At the CCSD(T)//ωB97X-D3(BJ) level, the gas-phase dissociation SiMeEt → SiEt + CH3 (remark: not checked against measurements) shows a BDE at 0 K of 3.14 eV.
According to ωB97M-V//ωB97X-D3(BJ), the reaction Ni(OH)(g) → Ni(g) + OH(g) (remark: not checked against measurements; the double hybrid and the other functionals disagree) has a BDE at 0 K of 3.44 eV.
At the PBE0-D3(BJ)//ωB97X-D3(BJ) level, the gas-phase bond fission of HfCl(OH) yielding Hf(OH) + Cl (remark: not checked against measurements; the spin-orbit correction may lower a closed shell slightly too much) shows a BDE at 0 K of 5.09 eV.
At the B2GP-PLYP-D3(BJ)//ωB97X-D3(BJ) level, the gas-phase dissociation AlMe2(NH3) → AlMe(NH3) + CH3 (remark: not checked against measurements) shows a BDE at 0 K of 2.27 eV.
At the r²SCAN-D4//ωB97X-D3(BJ) level, the gas-phase dissociation HfCpMe3 → HfCpMe2 + CH3 (remark: not checked against measurements) shows a BDE at 0 K of 3.17 eV.
According to r²SCAN-D4//ωB97X-D3(BJ), the gas-phase dissociation BHMeCl → BHMe + Cl (remark: not checked against measurements) has a BDE at 0 K of 5.24 eV.
At the B2GP-PLYP-D3(BJ)//ωB97X-D3(BJ) level, the gas-phase dissociation AlMe(OMe)2 → AlMe(OMe) + OCH3 (remark: not checked against measurements) shows a BDE at 0 K of 4.93 eV.
According to r²SCAN-D4//ωB97X-D3(BJ), the gas-phase dissociation MoCp2(OMe) → MoCp(OMe) + Cp (remark: not checked against measurements) has a BDE at 0 K of 3.10 eV.
According to r²SCAN-D4//ωB97X-D3(BJ), the gas-phase dissociation Y(OMe)3 → Y(OMe)2 + OCH3 (remark: not checked against measurements) has a BDE at 0 K of 4.49 eV.
According to PBE0-D3(BJ)//ωB97X-D3(BJ), the loss of CO from Mo(CO)2 to give Mo(CO) in the gas phase (remark: not checked against measurements; a ground state's spin is unsure) has a BDE at 0 K of 1.88 eV.
At the PBE0-D3(BJ)//ωB97X-D3(BJ) level, the gas-phase dissociation BiS → Bi + S (remark: not checked against measurements) shows a BDE at 0 K of 3.37 eV.
At the B2GP-PLYP-D3(BJ)//ωB97X-D3(BJ) level, the gas-phase bond fission of CHCl yielding CH + Cl (remark: not checked against measurements; a ground state's spin is unsure) shows a BDE at 0 K of 3.92 eV.
According to ωB97M-V//ωB97X-D3(BJ), the gas-phase dissociation InMeF → InF + CH3 (remark: not checked against measurements) has a BDE at 0 K of 0.51 eV.
At the PBE0-D3(BJ)//ωB97X-D3(BJ) level, the gas-phase dissociation TiFCl2 → TiFCl + Cl (remark: not checked against measurements) shows a BDE at 0 K of 4.65 eV.
At the r²SCAN-D4//ωB97X-D3(BJ) level, the gas-phase dissociation CHCl=CHCl → CHClCH + Cl (parent molecule: (Z)-1,2-dichloroethylene) (remark: not checked against measurements) shows a BDE at 0 K of 3.90 eV.
At the ωB97M-V//ωB97X-D3(BJ) level, the gas-phase dissociation SiMe3(O2CH) → SiMe2(O2CH) + CH3 (remark: not checked against measurements) shows a BDE at 0 K of 3.96 eV.
At the r²SCAN-D4//ωB97X-D3(BJ) level, the gas-phase dissociation Zn(NHMe) → Zn + NHMe (remark: not checked against measurements) shows a BDE at 0 K of 0.72 eV.
At the PBE0-D3(BJ)//ωB97X-D3(BJ) level, the gas-phase bond fission of ZnH(SH) yielding Zn(SH) + H (remark: not checked against measurements) shows a BDE at 0 K of 3.19 eV.
At the CCSD(T)//ωB97X-D3(BJ) level, the gas-phase bond fission of RhCl2(NH2) yielding RhCl(NH2) + Cl (remark: not checked against measurements; some of this molecule's thresholds have a large triples correction; a ground state's spin is unsure) shows a BDE at 0 K of 2.93 eV.
According to PBE0-D3(BJ)//ωB97X-D3(BJ), the gas-phase dissociation Se(iPr)Cl → SeCl + iPr (remark: not checked against measurements) has a BDE at 0 K of 2.47 eV.
According to PBE0-D3(BJ)//ωB97X-D3(BJ), the gas-phase dissociation GaCl2(OPh) → GaCl(OPh) + Cl (remark: not checked against measurements) has a BDE at 0 K of 4.08 eV.
According to PBE0-D3(BJ)//ωB97X-D3(BJ), the gas-phase bond fission of PHF2 yielding PF2 + H (remark: not checked against measurements) has a BDE at 0 K of 3.00 eV.
According to B2GP-PLYP-D3(BJ)//ωB97X-D3(BJ), the loss of CO from AlBr3(CO) to give AlBr3 in the gas phase (remark: not checked against measurements) has a BDE at 0 K of 0.48 eV.
At the B2GP-PLYP-D3(BJ)//ωB97X-D3(BJ) level, the gas-phase dissociation MoO2(OMe) → MoO(OMe) + O (remark: not checked against measurements) shows a BDE at 0 K of 6.54 eV.
According to B2GP-PLYP-D3(BJ)//ωB97X-D3(BJ), the gas-phase dissociation HfCp2F2 → HfCp2F + F (remark: not checked against measurements) has a BDE at 0 K of 6.27 eV.
At the PBE0-D3(BJ)//ωB97X-D3(BJ) level, the gas-phase dissociation 4-ClC6H4NH2 → C6H5ClN (SMILES [NH]c1ccc(Cl)cc1) + H (parent molecule: 4-chloroaniline) (remark: not checked against measurements) shows a BDE at 0 K of 3.75 eV.
At the ωB97M-V//ωB97X-D3(BJ) level, the reaction La(OH)(g) → La(g) + OH(g) (remark: not checked against measurements; an atom's spin-orbit lowering may be too small) shows a BDE at 0 K of 5.40 eV.
At the ωB97M-V//ωB97X-D3(BJ) level, the gas-phase dissociation AlBr3(SMe2) → AlBr3 + Me2S (remark: not checked against measurements) shows a BDE at 0 K of 1.25 eV.
At the ωB97M-V//ωB97X-D3(BJ) level, the gas-phase dissociation GaMe2(SMe) → GaMe(SMe) + CH3 (remark: not checked against measurements) shows a BDE at 0 K of 3.19 eV.
At the r²SCAN-D4//ωB97X-D3(BJ) level, the gas-phase dissociation SnHEt3 → SnEt3 + H (remark: not checked against measurements) shows a BDE at 0 K of 3.07 eV.
At the CCSD(T)//ωB97X-D3(BJ) level, the gas-phase dissociation C2H5Cl → CH3CHCl + H (parent molecule: chloroethane) (remark: not checked against measurements) shows a BDE at 0 K of 4.12 eV.
At the ωB97M-V//ωB97X-D3(BJ) level, the gas-phase dissociation SnMe3(OiPr) → SnMe2(OiPr) + CH3 (remark: not checked against measurements) shows a BDE at 0 K of 2.94 eV.